## orthorhombic SrV₃O₇ (space group Pnma), at 300 K
r²SCAN+U results
lattice thermal conductivity κL: 3.2 W/(m·K)
lattice thermal conductivity without isotope scattering: 3.2 W/(m·K)
lattice thermal conductivity κL for 100 nm grains: 2.6 W/(m·K)
lattice thermal diffusivity αL: 1.4 mm²/s
volumetric heat capacity at constant volume: 2.22 MJ/(m³ K)
heat-capacity-weighted phonon–phonon linewidth in per cent of frequency: 2.0

## orthorhombic CoSn₂O₅ (space group Cmcm), at 300 K
r²SCAN+U results
lattice thermal conductivity κL: 7.2 W/(m·K)
lattice thermal conductivity without isotope scattering: 7.3 W/(m·K)
lattice thermal conductivity κL for 100 nm grains: 4.4 W/(m·K)
lattice thermal diffusivity αL: 3.0 mm²/s
volumetric heat capacity at constant volume: 2.43 MJ/(m³ K)
heat-capacity-weighted phonon–phonon linewidth in per cent of frequency: 2.7